compound	space group	system	theory	remark	result
bare ruthenium(0001)	-	reaction Hf(NMe2)4 → C8H23HfN4* + H* (by C-H scission; Hf(NMe2)4 = tetrakis(dimethylamido)hafnium) at a full inhibitor layer of (dimethylamino)trimethylsilane (bound by SiMe3(NMe2) → SiC5H14N* + ½ H2; 1.9 per nm²), slab cell with a surface area of 1.57 nm²	r2SCAN+rVV10	not checked against measurements; the inhibitors move aside, over an unknown barrier	transition-state energy relative to the separated reactants 0.25 eV; activation energy Ea referenced to the adsorbed state 0.96 eV; change in transition-state energy on inhibition, inhibited minus uninhibited, most favourable site on each surface 3.82 eV; reaction energy from the separated reactants to the adsorbed products -0.49 eV
monoclinic hafnium(IV) oxide	P2_1/c	(In_Hf–V_O) defect complex, O site with 3 Hf ligands, mean bond length 2.08 Å, net spin moment 0 μB when the charge is +1 and 1 μB when it is 0	DFT-HSE06	one charge is never the lowest (negative U); such barriers missed their lab check, and real ones can be far lower	classical electron capture barrier at charge +1 from the configuration coordinate diagram 0.07 eV; Marcus barrier height for electron trapping at the defect with charge +1 0.05 eV
gas-phase dissociation Hf(SiMe3)(OMe)3 → Hf(OMe)3 + SiMe3	-	-	r2SCAN-D4//ωB97X-D3(BJ)	not checked against measurements	energy required to break the bond at T = 0 K 2.58 eV
isolated system of one neutral titanium atom and one neutral osmium atom	-	lowest-energy electronic solution found, vs. two non-interacting atoms	scalar-relativistic MP2	not checked against measurements; lacks spin-orbit coupling, which matters here; far from CCSD(T), as second order isn't enough	interatomic potential energy U(r) at r = 1.3 Å 16.91 eV; interatomic potential energy U(r) at r = 1.4 Å 4.505 eV; interatomic potential energy U(r) at r = 1.5 Å -2.883 eV; interatomic potential energy U(r) at r = 1.6 Å -7.051 eV; interatomic potential energy U(r) at r = 1.8 Å -9.978 eV
gaseous TiH	-	name: titanium monohydride	r2SCAN-D4//ωB97X-D3(BJ)	not checked against measurements	first vertical ionization energy 6.87 eV; adiabatic ionization energy 6.85 eV; electron affinity (vertical) 0.53 eV; EA_adiab 0.54 eV; negative-ion vertical detachment energy 0.58 eV
amorphous InGaZnO4 of low density (4.75 g/cm³)	-	O atom (bonded to 1 Ga and 3 Zn; 3.27 Å from the defect) at interstitial H (charge +1; as a hydroxyl; nearest metals Ga at 2.4 Å, Ga at 2.6 Å, Zn at 2.7 Å, Zn at 2.9 Å and In at 3.2 Å)	HSE06 on r2SCAN geometries	such values missed their lab check; a learned potential made the glass	¹⁷O NMR quadrupolar coupling parameter C_Q -2.23 MHz
2H-WSe2 (P63/mmc) with Ta on 12.5% of the W sites (2.0×10²¹ cm⁻³)	-	bulk layered crystal, periodic array of neutral dopants, at the undoped r2SCAN+rVV10 lattice, no spin-orbit coupling	HSE06 on r2SCAN+rVV10 geometries	not checked against measurements	proportion of the CBM wavefunction residing on Ta 2.5 %; Ec(minority spin) − Ec(majority spin) 0.018 eV
amorphous oxide of In and Ga in the atomic ratio 3:1	-	O atom (bonded to 4 In; 3.02 Å from the defect) at an O vacancy holding two H (charge +2; as one H on metal and a hydroxyl; the missing O was bonded to 3 In; nearest metals In at 1.8 Å, In at 2.2 Å, In at 2.3 Å, In at 3.7 Å and In at 3.7 Å)	HSE06 on r2SCAN geometries	such values missed their lab check; a learned potential made the glass	¹⁷O NMR quadrupolar coupling parameter C_Q -2.10 MHz
otherwise H-terminated Si(110)	-	loss peak (mostly the Si-H stretch of SiH bonded to three Si) in the infrared difference spectrum (after less before, reacting groups only, field normal to the surface, 20 cm-1 line width) of the step Cl* + H* → HCl(g) (at two bonded surface atoms (Si-Cl and Si-H)), A_cell = 1.3 nm²	r2SCAN+rVV10	the product may have lower forms	ω_harm 2175 cm-1
one K atom on free-standing monolayer h-BN with a six-atom hole (one ring)	-	-	r2SCAN+rVV10	this method missed its lab check; the saddle is unconfirmed	transition-state energy relative to the isolated atom, for passage through the sheet -3.36 eV; transition-state energy of through-layer migration, bulk potassium as reference -2.44 eV; transition-state energy for passing through the sheet, relative to an adatom on the pristine sheet -3.17 eV
regular Si atom (as a self-trapping site) near the interface of monoclinic HfO2(001) on amorphous SiO2	-	d = 0.6 Å from interface 1 into a-SiO2, local coordination 4 × O	DFT-HSE06	one site in one model	net spin magnetic moment in charge state -2 0.00 μB
(Mg, Ta) co-doped monoclinic ZrO2 (P21/c) with 3.12% Mg and 6.25% Ta on the cation sites	-	stress-free, Zr29Ta2MgO64 SQS supercell, one configuration	DFT-r2SCAN	-	direction-averaged clamped-strain static permittivity 20.5; smallest eigenvalue of the static εr tensor at zero strain change 16.8; intermediate principal low-frequency dielectric constant at constant strain, ionic plus electronic 21.5; largest principal static εr at constant strain 23.2